DFT results

r2SCAN gives Cu2GaAlS4 (space group I-42m) (at 300 K) a frequency below which heat is carried in 100 nm grains (50%) of 60 cm-1 and a frequency below which heat is carried in 100 nm grains (90%) of 126 cm-1.